- TaNb14Mo (space group P4/mmm), neutral N interstitial, 32-atom cell, from the pure elements: r2SCAN E_f -2.82 eV